C in Fd-3m, vacancy of C next to a vacancy of C, charge -1, spin 1/2, about Cs symmetry, nucleus: C with 4 C at 1.54 to 1.55 Å, 2.46 Å from the atom with the most spin, mean of 4 alike; PBEsol on HSE06 geometries (remark: may be spin-contaminated); isotropic HFCC for ¹³C: 19.4 MHz; ¹³C anisotropic hyperfine parameter b (A∥ = a + 2b): 2.63 MHz; ∫(ρ↑ − ρ↓) dV over the atom's Voronoi cell: 0.021 electrons
4H-silicon carbide in #186, vanadium atom occupying a silicon lattice site neighboring the fluorine interstitial, 4H polytype, charge -1, spin 1/2, on the hexagonal site of Si, about Cs symmetry, nucleus: C with 3 Si at 1.85 to 1.87 Å and 1 V at 1.99 Å, 1.99 Å from the atom with the most spin; DD-PBE0 on HSE06 geometries (remark: a mean over unlike nuclei or directions); isotropic HFCC for ¹³C: -14.9 MHz; ¹³C anisotropic hyperfine parameter b (A∥ = a + 2b): -1.35 MHz; ∫(ρ↑ − ρ↓) dV over the atom's Voronoi cell: 0.002 electrons
wurtzite AlN in P63mc, C on N's site next to Ti on Al's site, charge -1, spin 1/2, about Cs symmetry, nucleus: C with 3 Al at 1.89 to 1.92 Å and 1 Ti at 1.93 Å, part of the defect, 1.93 Å from the atom with the most spin; PBEsol on HSE06 geometries; isotropic HFCC for ¹³C: -10.0 MHz; ¹³C anisotropic hyperfine parameter b (A∥ = a + 2b): 1.34 MHz; ∫(ρ↑ − ρ↓) dV over the atom's Voronoi cell: -0.017 electrons